{"formula": "am-HfO₂ with 6.7 F per nm² of surface", "case": "reaction Hf(OCH3)2* + F* + CH3OH(g) → Hf(OCH3)3* + HF(g) at a top Hf atom (originally bonded to 5 F and 1 O), 1.19 nm² cell", "xc": "RPBE//r2SCAN+rVV10", "remark": "not checked against measurements; one patch of a glass that a learned potential made; the surface is metastable, as it has a lower form", "ΔE_uptake of the ligand [eV]": 0.27}
{"formula": "single Ti atom on freestanding 1T-TiS₂ monolayer with two S vacancies at nearest sites on opposite faces", "xc": "r2SCAN+rVV10", "remark": "not checked against measurements; the empty opening is metastable", "activation energy for penetration of the sheet from its lowest-energy site [eV]": 1.04}
{"formula": "a-SiO₂ (normal density, bond-switching model)", "case": "over 5 cells of 108 atoms", "xc": "r2SCAN+rVV10", "remark": "the glass is a bond-switching model", "density [g/cm³]": 2.24}
{"formula": "an O vacancy near the interface of monoclinic HfO2(001) on amorphous SiO2", "case": "1.9 Å into the amorphous SiO2 from interface 2, at a site bonded to 2 Si", "xc": "HSE06", "remark": "one site in one model; a nearby site is lower; a lower state of another sort isn't counted; this method missed its lab check", "thermodynamic transition level ε(+2/0) referenced to the valence band maximum of monoclinic HfO₂ [eV]": 2.51, "(+2/0) CTL below the CBM of m-HfO₂ [eV]": 3.17, "thermodynamic charge-state transition energy (+2/0) measured from the valence band top of amorphous SiO₂ [eV]": 3.12, "E_CBM(a-SiO₂) − ε(+2/0) [eV]": 4.35}
{"formula": "gas-phase dissociation HfF4(PMe3) → HfF4 + PMe3", "xc": "PBE0-D3(BJ)//ωB97X-D3(BJ)", "remark": "not checked against measurements", "D_0 [eV]": 0.94}
{"formula": "the reaction SiHF* → SiF* + H* on Si-terminated PtSi(011) (axes b < a < c)", "xc": "optB88-vdW//rev-vdW-DF2", "remark": "the same calculation in rev-vdW-DF2 missed its lab check; the barrier may be too low, as DFT didn't follow the whole path", "activation barrier relative to the adsorbed reactant [eV]": 0.53}
{"formula": "a 5-layer stack of WSe2 in AbA BcB CbC AcA CbC stacking", "case": "sites lettered from the bottom, anions in capitals", "xc": "HSE06-D3(BJ) on r2SCAN+rVV10 geometries", "remark": "not checked against measurements", "electrostatic potential difference (vacuum above minus vacuum below) [mV]": -44.3, "perpendicular 2D polarization P_⊥ (positive from bottom to top) [pC/m]": -0.392}
{"formula": "the gas-phase ion-pair formation e⁻ + GeHBr2 → GeBr2⁺ + H⁻ + e⁻", "xc": "r2SCAN-D4//ωB97X-D3(BJ)", "remark": "not checked against measurements", "thermochemical onset at 0 K [eV]": 10.28}
{"formula": "Si", "sg": "Fd3̄m", "case": "under a constant hydrostatic tension of 2 GPa, in shear on (111) along [11-2], other stresses relaxed, stress and strain counted from the hydrostatic state", "xc": "r2SCAN", "d(Si–Si) (most elongated Si–Si bond, shear strain γ = 0%) [Å]": 2.373, "d(Si–Si) (most elongated Si–Si bond, shear strain γ = 1.4%) [Å]": 2.373, "d(Si–Si) (most elongated Si–Si bond, shear strain γ = 3.5%) [Å]": 2.374, "d(Si–Si) (most elongated Si–Si bond, shear strain γ = 7%) [Å]": 2.377, "d(Si–Si) (most elongated Si–Si bond, shear strain γ = 10.5%) [Å]": 2.383, "d(Si–Si) (most elongated Si–Si bond, shear strain γ = 14%) [Å]": 2.390}
{"formula": "neutral V atom interacting with a neutral Ru atom in vacuum", "case": "lowest electronic state found, the interaction energy over the bare nuclei's repulsion", "xc": "scalar-relativistic r2SCAN", "remark": "not checked against measurements; r2SCAN's free V atom has a configuration that isn't the lowest in CCSD(T)", "φ(r = 0.9 Å)": 0.0103, "φ(r = 1 Å)": 0.00659, "φ(r = 1.1 Å)": 0.00414, "φ(r = 1.2 Å)": 0.00248, "φ(r = 1.3 Å)": 0.00133, "φ(r = 1.4 Å)": 0.000559}
{"formula": "dissociation of Mo(HCl)NCl2* into MoNCl2* and HCl* on Mo/N-terminated β-Mo2N(001)", "xc": "harmonic transition-state theory on optB88-vdW//rev-vdW-DF2", "remark": "the same calculation in rev-vdW-DF2 missed its lab check on barriers", "common logarithm of the rate constant of the back reaction in s⁻¹ per site, at 300 °C and unit coverages": 10.8}
{"formula": "O⁻ production by DEA to gas-phase ReOF₂ with ReF₂ as the neutral fragment", "xc": "ωB97M-V//ωB97X-D3(BJ)", "remark": "not checked against measurements", "thermochemical onset at 0 K [eV]": 5.31}
{"formula": "wurtzite GaN", "case": "F at an interstitial site adjacent to N-site F, charge +1", "xc": "r2SCAN", "N Bader charge (one atom, 3.2 Å from the defect center) [e]": -1.60, "mean QTAIM charge q(N) of 5 atoms 3.3 Å from the centre of the defect [e]": -1.60, "N Bader charge (one atom, 3.4 Å from the defect center) [e]": -1.60, "Ga Bader charge (one atom, 3.7 Å from the defect center) [e]": 1.64, "Ga Bader charge (one atom, 3.8 Å from the defect center) [e]": 1.63}
{"formula": "rutile SnO2", "sg": "P42/mnm", "case": "Zr on Sn's site", "xc": "r2SCAN", "r_min(Zr–O), charge state q = 0 [Å]": 2.09, "Zr off-site displacement, q = 0 [Å]": 0.00}
{"formula": "clean W(110) surface", "case": "tetrakis(tert-butoxo)hafnium adsorbed on a full inhibitor layer of pyridine (bound by pyridine → C5H4N* + ½ H2; 4.7 per nm²), 1.48 nm² cell, gas at 10 Pa", "xc": "transition-state theory on rev-vdW-DF2//r2SCAN+rVV10", "remark": "not checked against measurements; with estimated vibrations", "log10(θ) at adsorption-desorption equilibrium for the intact molecule, 250 °C, reactions ignored": -10.3}
{"formula": "electron-induced loss of a singly charged hydrogen cation from gas-phase AlH(NiPr₂) leaving neutral Al(NiPr₂) and 2 free electrons", "xc": "r2SCAN-D4//ωB97X-D3(BJ)", "remark": "not checked against measurements", "thermochemical onset at 0 K [eV]": 15.57}
{"formula": "Mo(CO)₆* on Si-terminated Mo₃Si(110)", "xc": "optB88-vdW//rev-vdW-DF2", "remark": "the same calculation in rev-vdW-DF2 missed its lab check on binding energies", "adsorption free energy in the harmonic approximation at 200 °C and 10 Pa [eV]": 0.73, "adsorption free energy in the harmonic approximation at 300 °C and 10 Pa [eV]": 0.98, "adsorption free energy in the harmonic approximation at 400 °C and 10 Pa [eV]": 1.23}
{"formula": "rhodium adatom on freestanding polycrystalline-type graphene with a 21.8° tilt grain boundary of pentagon-heptagon (5-7) dislocations", "xc": "r2SCAN+rVV10", "remark": "this method missed its lab check", "depth of the deepest binding site below the free-atom energy (positive if bound) [eV]": 1.88, "transition-state energy relative to the isolated atom, for passage through the sheet [eV]": 3.54, "relative energy of the deepest site (zero: Rh atom in its bulk) [eV]": 3.91, "transition-state energy for passing through the sheet, relative to bulk Rh [eV]": 9.33, "energy at the most stable site relative to an adatom on the pristine sheet [eV]": -0.49, "energy of the penetration transition state referenced to the adatom on the pristine sheet [eV]": 4.93}
{"formula": "O3 W1", "sg": "P2₁/c", "case": "As at an interstitial site", "xc": "DD-RSH-CAM", "remark": "a lower state may be missing; a further charge may be stable; this method missed its lab check", "maximum stable charge state [e]": 3, "lowest charge state that is stable [e]": 0.00}
{"formula": "interstitially dissolved oxygen at the asymmetric 22° boundary between (10 9̄ 1̄ 7) and (5 1̄1 6 7) facing planes in hcp ruthenium", "case": "site ranked 26 of 136 from the most stable by a learned potential, 0.84 solute atoms per nm²", "xc": "PBEsol + Landauer transport", "remark": "the same calculation in r2SCAN missed its lab check on pure metals' clean boundaries; the solute changed the boundary's structure", "change in specific resistance relative to the clean grain boundary [fΩ m²]": -0.016, "ASR (area-specific resistance) [fΩ m²]": 0.652, "mean electron reflection probability for incidence from the (10 9̄ 1̄ 7) grain [%]": 50.2, "mean electron reflection probability for incidence from the (5 1̄1 6 7) grain [%]": 51.3, "Landauer conductance per unit area [×10¹⁵ S/m²]": 0.7785}
{"formula": "polar Pca2₁ Hf₀.₅Zr₀.₅O₂ with cation-site Nb and anion-site N fractions of 12.5% and 6.25% respectively", "case": "stress-free, one quasi-random Hf14Zr14Nb4O60N4 cell, lowest unconstrained path found for polarization reversal in 32 formula units", "xc": "r2SCAN+rVV10", "remark": "not checked against measurements", "ΔE_sw (switching barrier) [meV per formula unit]": 50.3}
{"formula": "Cl⁻ production by DEA to gas-phase PtCl(CO) with Pt(CO) as the neutral fragment", "xc": "ωB97M-V//ωB97X-D3(BJ)", "remark": "not checked against measurements; includes a large, rough spin-orbit shift", "thermochemical onset at 0 K [eV]": -0.27}
{"formula": "sinoite (Si₂N₂O)", "case": "H at an interstitial site adjacent to an O vacancy defect, charge -2, C1 symmetry, local vibrational mode: the only one, mainly a stretch of Si-H", "xc": "r2SCAN", "harmonic frequency shift on replacing the defect's hydrogen with deuterium [1/cm]": -515.9, "ratio of harmonic wavenumbers before and after replacing the H atom in the defect with deuterium": 1.395, "²⁸Si→³⁰Si isotope shift of the harmonic frequency for one Si atom 1.56 Å from the defect's H [1/cm]": -1.3}
{"formula": "hydroxylated wurtzite ZnO(0001) with 5.6 bridging OH/nm²", "case": "reaction O-ZnEt* → O-ZnH* + CH2=CH2 (β-hydride elimination; following O-H* + ZnEt2 → O-ZnEt* + C2H6; the grafted Zn is bonded to one O and one OH of the surface), 1.08 nm² cell", "xc": "RPBE//r2SCAN+rVV10", "remark": "not checked against measurements; the polar slab has an unscreened field", "reaction energy with products at infinite separation [eV]": 1.08, "energy change of reaction to the separated products at the most favorable site identified [eV]": 0.68, "energy of reaction to the adsorbed products (desorption not included) [eV]": 1.05, "energy of desorption of the gaseous product [eV]": 0.03}
{"formula": "a-InGaZnO₄ at a low density of 5.53 g/cm³", "case": "O atom (bonded to 3 In; to 3 In and 1 Zn without the defect; 2.61 Å from the defect) at an O vacancy (charge +2; the missing O was bonded to 2 In and 1 Ga; nearest metals In at 2.5 Å, Ga at 3.0 Å, In at 3.0 Å, Zn at 3.1 Å and In at 3.3 Å)", "xc": "r2SCAN", "remark": "such values missed their lab check; a learned potential made the glass", "oxygen-17 quadrupolar coupling C_Q [MHz]": 6.52, "asymmetry η_Q of the quadrupole coupling tensor": 0.30}
{"formula": "dissociative electron attachment to gas-phase PFBr yielding PBr⁻ + F", "xc": "ωB97M-V//ωB97X-D3(BJ)", "remark": "not checked against measurements", "thermochemical onset at 0 K [eV]": 3.56}
{"formula": "a-In–Ga–Zn–O with cation ratio In:Ga:Zn = 1:2:1", "case": "In atom (bonded to 6 O at 2.14 to 2.36 Å), defect-free, quenched sample 2", "xc": "r2SCAN with semicore states", "remark": "such values missed their lab check, which had only other elements; a learned potential made the glass", "¹¹⁵In quadrupolar coupling constant C_Q [MHz]": 264}
{"formula": "α-Al₂O₃", "case": "O vacancy defect adjacent to O-site C, in its lowest form at each charge", "xc": "r2SCAN", "remark": "not checked against measurements", "P_min (q = +2, E_F at VBM), lowest principal value of the elastic dipole tensor P_ij (P > 0 for expansion) [eV]": -0.1, "elastic dipole tensor, middle principal component, q = +2, E_F at VBM, positive if the defect expands the lattice [eV]": 6.3, "maximum eigenvalue of the elastic dipole tensor P_ij for q = +2 and E_F = E_VBM (positive = expansive) [eV]": 16.3}
{"formula": "CH₂C(CH₂)NCHC* → CH₂C(CH₂)N* + CHC* reaction on nickel-terminated δ-Ni₂Si(100) (axes b < a < c)", "xc": "RPBE//rev-vdW-DF2", "remark": "the surface itself rearranges", "activation barrier relative to the adsorbed reactant [eV]": 1.18}
{"formula": "Si dangling bond back-bonded to three O atoms near the interface of SiO₂ on Si₀.₇₅Ge₀.₂₅(110) strained to Si", "case": "4.3 Å into the amorphous SiO2 from interface 2, total charge 0, reaction: Si• + H2 → Si-H + H", "xc": "r2SCAN+rVV10", "remark": "one path at one site in one model; the reactants have a lower arrangement; the products have a lower arrangement; the same calculation in HSE06 missed its lab check", "ΔE_rxn [eV]": 0.17}
{"formula": "Si3H8 adsorbed on Si-terminated C54-TiSi2(111) precovered with 8.8 Br per nm²", "case": "1.36 nm² cell", "xc": "optB88-vdW//rev-vdW-DF2", "remark": "the same calculation in rev-vdW-DF2 missed its lab check on clean surfaces; the surface itself rearranges; the layer rearranges into a lower form than its reference; it may split as it lands; an adsorbed state may be short-lived; the search may have missed a lower arrangement of the layer; may include a further rebuilding of the surface; the layer is metastable; it binds differently on the clean surface", "adsorption energy difference from the bare surface (positive if weaker) [eV]": 0.26}
{"formula": "tetragonal (P4mm) PbTiO₃(001) sandwiched between short-circuited Pt(001) electrodes", "case": "17 cation planes thick, ending in TiO2, fcc Pt strained to fit the film, abrupt single-domain model, with Sn in place of all the outermost cations at its top interface, polarized toward the top interface", "xc": "RPBE on r2SCAN+rVV10 geometries", "remark": "not checked against measurements; carriers spilled into the film in r2SCAN+rVV10, so barriers and fields reflect a pinned band edge, not the interface", "internal electric field along the film normal (positive along the polarization) [MV/cm]": 3.3}